* Fe3Co2NiGe3 (Amm2): AM05 calculated bandgap energy 0.00 eV
* 1T-TiSe2 (P-3m1), Sc substituting for Ti, 1 in 9: N12 density of electronic states g(E) within roughly 0.4 eV on either side of the Fermi level 0.303 states/eV per atom
* Br1 S6 Sc6 Te5 (C2/m, no. 12), closely spaced dopants: PET-OMat-S (machine-learned potential) energy of the pair relative to the two isolated defects -0.701 eV
* S2 Zr1, slab model of the (001) surface, thickness ~13 Å, O replacing the outermost S atoms: HISS+SOC E_vac − E_VBM 6.14 eV
* Co9 Nb2 Ta1 (R3̄m, no. 166): MACE-MPA-0 (machine-learned potential) volume per atom 12.2 Å³/atom
* Mg2AgGeTe4 (I-42m), Ga substituting for Ge, 1 in 5: r2SCAN cell length a 6.495 Å, length of lattice vector c 12.56 Å, mean distance between the dopant and its 4 nearest neighbours 2.646 Å, per-atom volume change ΔV/V_0 -0.626 %
* V2Ni3 (Cmcm), (100) surface, 19.0 Å film: HSEsol density of electronic states g(E) within roughly 0.2 eV on either side of the Fermi level 0.399 states/eV per atom, DOS spin polarization near E_F 11.12 %, maximum local spin moment 1.456 μ_B
* Hf4 Ir3 Zn1 (I4/mmm, no. 139), neutral boron at an interstitial site, supercell size: 32 atoms: r2SCAN largest displacement magnitude among host-lattice atoms 0.397 Å
* Ga3 N1 P2 (Imm2, no. 44), neutral gallium monovacancy (next to 1 N), supercell size: 30 atoms: HSE06 net spin magnetic moment per cell 1 μ_B, maximum local spin moment 0.285 μ_B
* Al1 Ir1 Mg1 Ti1(110) slab (F4̄3m, no. 216), film thickness 8.8 Å: r2SCAN surface energy per unit area 1.89 J m⁻²
* Mg1 O8 V2 Zn2 (C2/m, no. 12): PET-OMAD-S+D3(BJ) (machine-learned potential) transverse wave speed c_T in a polycrystalline solid 3.708 km/s, Θ_D (elastic) 558.5 K
* Cu1 O6 Ru2(100) slab (P4₂/mnm, no. 136), film thickness 9.0 Å: HSE06 (remark: doubtful) electron affinity χ 6.57 eV
* Hf4 Mo3 Nb4 Ta1 (I4mm, no. 107): PBEsol volume per atom 18.1 Å³/atom
* In5 S7 (C2/m, no. 12), tellurium substituting for sulfur (site 3 of 4), 1 of 21 replaced: r2SCAN cell length a 12.72 Å, unit cell dimension b 3.819 Å, length of lattice vector c 11.61 Å, mean distance between the dopant and its 4 nearest neighbours 2.950 Å, per-atom volume change ΔV/V_0 1.742 %
* As2 Ba1 Sb1 (C2/m, no. 12): r2SCAN cell length a 10.39 Å, unit cell dimension b 8.052 Å, length of lattice vector c 6.294 Å
* Nb3 Rh1 (Pm3̄n, no. 223), cobalt substituting for niobium, 1 of 24 replaced: PBEsol energy of substitution 0.66 eV
* Cs2ZrBr5I (I4mm), Ba substituting for Cs, 1 in 8: r2SCAN cell length a 7.800 Å, length of lattice vector c 11.35 Å, per-atom volume change ΔV/V_0 -0.909 %
* PtO2 (Pa-3), (111) surface, 8.5 Å film: r2SCAN surface energy per unit area 1.58 J m⁻²
* Hf2 Ni3 (Cmce, no. 64): N12 volume per atom 14.5 Å³/atom
* Al1 In2 N3(112̄0) slab (P3̄m1, no. 164), film thickness 6.3 Å: PBEsol calculated bandgap energy 0.00 eV
* As4 Be1 Mg1 Si2 (I4̄, no. 82), gallium substituting for silicon (site 2 of 2), 1 of 10 replaced: r2SCAN energy of substitution 0.14 eV
* RhCoCu2Al6 (P3m1): r2SCAN cell length a 4.073 Å, length of lattice vector c 10.06 Å, volumetric mass density 5.181 g cm⁻³, mean NN distance 2.442 Å, shortest interatomic distance d_min 2.340 Å
* FeCoNi3 (I4mm), (110) surface, 5.2 Å film: r2SCAN mean NN distance 2.431 Å, film thickness measured between the outermost atomic centers 3.622 Å, shortest interatomic distance d_min 2.410 Å
* HfZr2TiN4 (C2/m), neutral Hf vacancy, 32-atom cell: HSE06 density of electronic states g(E) within roughly 0.4 eV on either side of the Fermi level 0.210 states/eV per atom